Calculated properties

amorphous HfOF2, ligand transfer F* + Al(CH3)3 → CH3* + AlF(CH3)2, which hands CH3 to a top Hf atom (originally bonded to 6 F), 1.39 nm² cell by r2SCAN+rVV10 (remark: one site of one small amorphous model) -> product-state length of the new C-Hf bond 2.16 Å